| Crystal | Case | Theory | Remark | Arrhenius activation energy of the reaction from the adsorbed state (250 °C) [eV] | Log10 of the rate constant of the reaction from the adsorbed state in s⁻¹ (250 °C) | Log10 of the reverse rate constant in s⁻¹ (250 °C) | Log10 of the reaction probability per collision (250 °C) |
|---|---|---|---|---|---|---|---|
| Cu2O(100) with 5.6 bridging OH per nm² (a model of copper's native oxide) | reaction O-H* + SiMe2(NMe2)2 → O-SiMe2(NMe2)* + HNMe2 (SiMe2(NMe2)2 = bis(dimethylamino)dimethylsilane), 1.43 nm² cell, gas at 10 Pa | transition-state theory on rev-vdW-DF2//r2SCAN+rVV10 | this method missed its lab check on sticking probabilities | 0.88 | 3.7 | -2.9 | -8.2 |